monoclinic ZrO2 [P21/c, #14], V_O, charge -1, spin 1/2, on the O site with 4 Zr at a mean 2.21 Å, about C1 symmetry, nucleus: Zr with 6 O at 2.10 to 2.29 Å, with the most spin / r2SCAN on HSE06 geometries (remark: not checked against measurements) / quadrupole interaction constant eQV_zz/h for zirconium-91: -29.1 MHz
HfZrO4 [Pc, #7], V_Hf, polar orthorhombic phase, Hf and Zr in alternate (001) planes, charge -3, spin 1/2, about C1 symmetry, nucleus: Zr with 7 O at 2.03 to 2.31 Å, 4.14 Å from the atom with the most spin / r2SCAN on HSE06 geometries (remark: this charge is never the stable one) / quadrupole interaction constant eQV_zz/h for zirconium-91: 23.7 MHz / net unpaired spin inside the atomic Voronoi polyhedron: 0.008 electrons